Computed values

[PBEsol] BaCaMn2Bi4 [P4mm], +2% biaxial strain parallel to (100) (remark: not the ground state): volume per atom = 29.1 Å3/atom